Computed values

We ran DFT-r2SCAN on the (11-20) surface of Ba3CaPdO6 (space group R-3c) (ending in 2 Ba over 2 O) and found that its occupied surface-state energy referenced to the valence band top is 0.13 eV and its half the trace of the surface stress tensor (tensile positive) is 1.4 N/m.